First-principles data

Crystal & Symmetry & System & Method & Aluminum-27 nuclear quadrupole coupling eQV_zz/h [MHz] & Voronoi spin population of the atom [electrons] \\
\hline
α-Al$_2$O$_3$ & - & Al-site Ir (Ir$_{Al}$), charge +2, spin 1, about C1 symmetry, nucleus: Al with 6 O at 1.79 to 2.12 Å, 2.89 Å from the atom with the most spin & r²SCAN on HSE06 geometries & -3.88 & 0.004 \\
wurtzite AlN & #186 & Al-site Fe (Fe$_{Al}$), charge 0, spin 5/2, about C3v symmetry, nucleus: Al with 4 N at 1.88 to 1.90 Å, 3.09 Å from the atom with the most spin, mean of 3 alike & DD-PBE0 on HSE06 geometries & 1.72 & 0.009 \\